Simulation summary

| Crystal | Space group | Case | observed | Method | Remark | Formation energy from the elements [eV per atom] |
|---|---|---|---|---|---|---|
| MoCo$_{5}$Si$_{4}$ | P4/mmm | - | - | PBEsol | - | -0.47 |
| Pb$_{3}$Zn$_{3}$S$_{4}$Te$_{2}$ | P3m1 | - | - | PBEsol | - | -0.40 |
| CaH$_{2}$ (calcium dihydride) | Fm-3m | - | CaH2 (orthorhombic, Pnma): formation enthalpy = -181.5 kJ/mol | LAK | - | -0.66 |
| In$_{6}$P$_{4}$AsSb | P3m1 | - | - | rMS-RPBEl | - | -0.16 |
| InPO | C2/m | - | - | r2SCAN | doubtful: it includes the strain energy of another functional's geometry | -0.80 |
| Ag$_{2}$HgSiSe$_{2}$Te$_{2}$ | Cm | Cm-ordered, unlike-pair fraction 50% | - | TM | doubtful: it includes the strain energy of another functional's geometry | -0.07 |
| Hf2AlSi2 | Immm | - | - | r2SCAN | - | -0.67 |
| Ti$_{5}$Ir | P4/mmm | - | - | PET-OMAD-S (machine-learned potential) | - | -0.31 |